First-principles data

tetragonal EuIr₂Si₂ (space group I4/mmm, No. 139), (104)-oriented surface
functional: r2SCAN
surface energy σ: 1.67 J m-2

orthorhombic Cu2GeSe3 (space group Imm2)
functional: r2SCAN
magnetic moment: 0.00 μ_B/atom

hexagonal ThNi₂Al (space group P6₃/mmc, No. 194)
functional: r2SCAN
E_form: -0.57 eV per atom

hexagonal RbHgAs (space group P6₃/mmc, No. 194)
functional: r2SCAN+rVV10
B0: 31 GPa